Simulation summary

r²SCAN gives the yttrium platinum selenide Y2PtSe (No. 194) (temperature: 300) a Γ_4ph/Γ_total of heat-carrying phonons (r2SCAN, 300 K) of 5.05 % and a r2SCAN BTE mean free path Λ50 at 50% thermal conductivity accumulation at 300 K of 26.0 nm.